* Ti2SnC MAX phase: GGA-PBEsol density ρ 6.46 g cm⁻³, E_hull (compound itself excluded from the hull) -51 meV per atom, D(E_F) 0.45 per eV per atom; vs experimental value: density 6.36 g/cm³